DFT results

Task: estimate the r2SCAN+rVV10 result for Sr5SiSb2 (Pnma).
Answer: shear modulus G 21.2 GPa, Young's modulus 51.7 GPa, Poisson's ratio σ 0.22, density ρ 4.15 g/cm³, modulus of hydrostatic compression 28.9 GPa and universal elastic anisotropy (AU) 0.44